| Crystal | Space group | System | Theory | ML-potential ΔE$_{ads}$(CO) on the ML-relaxed, not DFT-relaxed, structure [eV] |
|---|---|---|---|---|
| (112) Ta$_2$Ni$_3$Ru$_3$ surface | Pmmm | - | learned potential, on a structure that it relaxed and DFT didn't | -1.98 |
| (012) HfZrNiP surface | P2$_1$/m | - | learned potential, on a structure that it relaxed and DFT didn't | -1.89 |
| (001) LaNiRuB$_2$ surface | I$\bar{4}$m2 | - | learned potential, on a structure that it relaxed and DFT didn't | -1.64 |
| ErNi4B | No. 191 | (0001) surface | learned potential, on a structure that it relaxed and DFT didn't | -1.77 |
| (310) rocksalt hafnium carbide surface | - | - | learned potential, on a structure that it relaxed and DFT didn't | -2.39 |
| (0001) Hf$_3$Cu$_4$Ge$_2$ surface | P$\bar{6}$2m | - | learned potential, on a structure that it relaxed and DFT didn't | -2.78 |
| (101) SrIr$_4$In$_2$Ge$_4$ surface | I$\bar{4}$2m | - | learned potential, on a structure that it relaxed and DFT didn't | -2.98 |
| (001) Zr$_2$TiRh$_3$ surface | Immm | - | learned potential, on a structure that it relaxed and DFT didn't | -1.09 |